Calculated properties

parallel bilayer of MgI2 with its upper layer shifted 1/6 of the cell's long diagonal from AbC CaB stacking, sites lettered from the bottom, anions in capitals, AbC AbC is at 1/3
functional: r2SCAN+rVV10
remark: not checked against measurements
relative stacking energy (AbC AbC taken as zero): 40.63 meV per unit cell
interlayer distance between facing atomic planes: 3.989 Å